Simulation summary

Calculations on the gas-phase dissociation HfH(vinyl)3 → Hf(vinyl)3 + H with ωB97M-V//ωB97X-D3(BJ) (remark: not checked against measurements) yield a bond dissociation energy at 0 K of 3.36 eV.